DFT results

| Formula | Space group | Method | Remark | top zone-centre optical mode [cm^-1] |
|---|---|---|---|---|
| HfPtSi | F-43m | GGA-PBEsol | without LO-TO splitting | 262 |
| RbBa2TaO5 | Immm | r²SCAN | without LO-TO splitting | 682 |
| CaZnGa2Al | I-4m2 | r²SCAN | without LO-TO splitting | 282 |
| Hf₂MoCu | No. 225 | r²SCAN | without LO-TO splitting | 186 |